First-principles data

formula & theory & computed energy band gap [eV] \\
\hline
cubic perovskite PbCsBr3 & GW (G0W0@LDA) & 2.70 \\